Compound & Symmetry & Case & Method & Work function [eV] \\
\hline
monoclinic Cr3Se4(110) surface & C2/m & 3.5 Å thick & RPBE & 4.77 \\